Calculated properties

PBEsol predicts that MoSi2 (I4/mmm, No. 139) (C11b-type structure, tensile axis [110], uniaxial stress state) (remark: not checked against measurements; in r2SCAN an instability sets in before the peak) has an engineering strain corresponding to the ideal tensile strength of 22.5 %.

r²SCAN predicts that Rh (Fm-3m, No. 225) (under [111] uniaxial tensile stress) (remark: not checked against measurements; run without spin, though a magnetic state lies lower at the highest stress; in r2SCAN an instability sets in before the peak) has an engineering strain corresponding to the ideal tensile strength of 20 %.

RPBE predicts that ZrO2 (P42/nmc, No. 137) (tetragonal structure, in tension along [001], other stresses relaxed) (remark: not checked against measurements; in r2SCAN an instability sets in before the peak) has an engineering strain corresponding to the ideal tensile strength of 15 %.

RPBE predicts that CdTe (F-43m, No. 216) (under [110] uniaxial tensile stress) (remark: not checked against measurements) has an engineering strain corresponding to the ideal tensile strength of 27.5 %.

r²SCAN predicts that MoP (P-6m2, No. 187) (WC-type, uniaxial tension along [10-10], other stress components relaxed) (remark: not checked against measurements) has an engineering strain corresponding to the ideal tensile strength of 18.4 %.

r²SCAN gives BN (F-43m, No. 216) (under [100] uniaxial tensile stress) (remark: not checked against measurements; in r2SCAN an instability sets in before the peak) an engineering strain corresponding to the ideal tensile strength of 45 %.

RPBE gives NbN (Fm-3m, No. 225) (under [100] uniaxial tensile stress) (remark: not checked against measurements; in r2SCAN the structure is unstable, or nearly so, even before it's strained; earlier instabilities weren't tested) an engineering strain corresponding to the ideal tensile strength of 12.5 %.

r²SCAN predicts that CeO2 (Fm-3m, No. 225) (fluorite structure, uniaxial tension along [110], all other stress components relaxed) (remark: not checked against measurements; in r2SCAN an instability sets in before the peak) has an engineering strain corresponding to the ideal tensile strength of 27.5 %.

r²SCAN gives Al (Fm-3m, No. 225) (under [110] uniaxial tensile stress) (remark: not checked against measurements) an engineering strain corresponding to the ideal tensile strength of 12.5 %.

RPBE gives InAs (F-43m, No. 216) (under [100] uniaxial tensile stress) (remark: not checked against measurements) an engineering strain corresponding to the ideal tensile strength of 32.5 %.

PBEsol predicts that AlCo (Pm-3m, No. 221) (under [111] uniaxial tensile stress) (remark: not checked against measurements) has an engineering strain corresponding to the ideal tensile strength of 25 %.

RPBE predicts that HfO2 (P21/c, No. 14) (tensile loading ∥ [10-1], lateral and shear stresses relaxed, baddeleyite structure, a < b < c, monoclinic angle β = 100°) (remark: not checked against measurements; the functionals may not fail in the same way; the crystal gives way abruptly) has an engineering strain corresponding to the ideal tensile strength of 5.6 %.

RPBE predicts that Ga2O3 (C2/m, No. 12) (monoclinic β-gallia structure with a > c > b and β = 104°, tensile loading in the [010] direction, all other stresses zero) (remark: not checked against measurements; in r2SCAN an instability sets in before the peak) has an engineering strain corresponding to the ideal tensile strength of 15 %.

RPBE gives CoSi2 (Fm-3m, No. 225) (fluorite structure, uniaxial tension along [110], all other stress components relaxed) (remark: not checked against measurements; in r2SCAN an instability sets in before the peak; the crystal gives way abruptly) an engineering strain corresponding to the ideal tensile strength of 14.7 %.

RPBE gives CaF2 (Fm-3m) (fluorite-type structure, in tension along [110], other stresses relaxed) (remark: not checked against measurements; in r2SCAN an instability sets in before the peak) an engineering strain corresponding to the ideal tensile strength of 25 %.

RPBE predicts that Cu (Fm-3m, No. 225) (under [111] uniaxial tensile stress) (remark: not checked against measurements; in r2SCAN an instability sets in before the peak) has an engineering strain corresponding to the ideal tensile strength of 22.5 %.

r²SCAN gives TiSi2 (Fddd) (C54 structure, axes b < a < c, in tension along [011], other stresses relaxed) (remark: not checked against measurements; in r2SCAN an instability sets in before the peak) an engineering strain corresponding to the ideal tensile strength of 17.5 %.

r²SCAN predicts that Ir (Fm-3m) (in tension along [100], other stresses relaxed) (remark: not checked against measurements; in r2SCAN an instability sets in before the peak) has an engineering strain corresponding to the ideal tensile strength of 22.5 %.

RPBE gives GaN (P63mc, No. 186) (hexagonal wurtzite, tensile loading parallel to [0001], cell otherwise free to deform) (remark: not checked against measurements) an engineering strain corresponding to the ideal tensile strength of 12.5 %.

r²SCAN gives Si3N4 (P63/m, No. 176) (β-Si3N4-type phase, tensile loading in the [2-1-13] direction, all other stresses zero) (remark: not checked against measurements) an engineering strain corresponding to the ideal tensile strength of 19.2 %.

PBEsol predicts that RuSi (Pm-3m) (in tension along [110], other stresses relaxed) (remark: not checked against measurements; in r2SCAN an instability sets in before the peak) has an engineering strain corresponding to the ideal tensile strength of 25 %.

r²SCAN gives Pt2Si (I4/mmm, No. 139) (under [110] uniaxial tensile stress) (remark: not checked against measurements; the crystal gives way abruptly) an engineering strain corresponding to the ideal tensile strength of 2.1 %.

RPBE gives Mo (Im-3m, No. 229) (under [100] uniaxial tensile stress) (remark: not checked against measurements) an engineering strain corresponding to the ideal tensile strength of 12.5 %.

r²SCAN predicts that TaN (Fm-3m) (in tension along [110], other stresses relaxed) (remark: not checked against measurements; in r2SCAN the structure is unstable, or nearly so, even before it's strained; earlier instabilities weren't tested) has an engineering strain corresponding to the ideal tensile strength of 6.9 %.

PBEsol gives Ge (Fd-3m, No. 227) (under [211] uniaxial tensile stress) (remark: not checked against measurements) an engineering strain corresponding to the ideal tensile strength of 20 %.

optB88-vdW gives C (P63/mmc, No. 194) (layered graphitic form, fully relaxed tensile deformation in the [0001] direction) (remark: not checked against measurements) an engineering strain corresponding to the ideal tensile strength of 17.5 %.

r²SCAN gives Al2O3 (R-3c, No. 167) (corundum phase, under uniaxial tensile stress in the [2-1-13] direction) (remark: not checked against measurements) an engineering strain corresponding to the ideal tensile strength of 10 %.

r²SCAN gives SrTiO3 (Pm-3m) (cubic perovskite structure, in tension along [111], other stresses relaxed) (remark: not checked against measurements; in r2SCAN the structure is unstable, or nearly so, even before it's strained; another distortion may set in much earlier; run without spin, though a magnetic state lies lower at the highest stress; earlier instabilities weren't tested) an engineering strain corresponding to the ideal tensile strength of 45 %.

PBEsol predicts that Pt (Fm-3m) (in tension along [110], other stresses relaxed) (remark: not checked against measurements; sensitive to the electronic smearing) has an engineering strain corresponding to the ideal tensile strength of 3.8 %.

RPBE gives NiSi (Pnma, No. 62) (MnP-type phase, cell edges b < a < c, stretched along [101] with zero transverse and shear stresses) (remark: not checked against measurements; not well converged with the k-mesh, so an early peak may not be real; the crystal gives way abruptly) an engineering strain corresponding to the ideal tensile strength of 2.8 %.

PBEsol predicts that Al3Nb (I4/mmm, No. 139) (D022 structure, in tension along [110], other stresses relaxed) (remark: not checked against measurements) has an engineering strain corresponding to the ideal tensile strength of 20 %.

r²SCAN gives TaLiO3 (R3c, No. 161) (LiNbO3-type, uniaxial tension along [10-1-1], other stress components relaxed) (remark: not checked against measurements) an engineering strain corresponding to the ideal tensile strength of 8.8 %.